Calculated properties

With DFT-PBEsol, we obtain for BaWP2O8 [C2/m] (remark: doubtful) a density of states within about 0.4 eV of the Fermi level of 0.518 states/eV per atom. Calculations on layered perovskite strontium pyroniobate [#36] (-1.5% biaxial strain in the (100) plane, other dimensions held) with PW91 yield a theoretical band gap of 2.66 eV. Measurements on unstrained Sr2Nb2O7 (layered perovskite, Cmc21) find a band gap of 3.9 eV. Calculations on TlCd3 [#166] with MACE-MPA-0 (machine-learned potential) yield an elastic constant C44 of 5.36 GPa, a Poisson's ratio (Hill average) of 0.444, a longitudinal speed of sound in a polycrystal of 1.891 km/s, a transverse speed of sound in a polycrystal of 0.603 km/s and an elastic Debye temperature of 69.41 K. With DFT-PBE, we obtain for Fe2MnSi [#166] (-2% biaxial strain in the (11-20) plane) (remark: doubtful) a density of states within about 0.4 eV of the Fermi level of 0.731 states/eV per atom, a largest spin moment on one atom of 2.497 μB, an energy relative to the unstrained cell of 13.69 meV/atom and a mean in-plane stress, positive in tension of -10.37 GPa.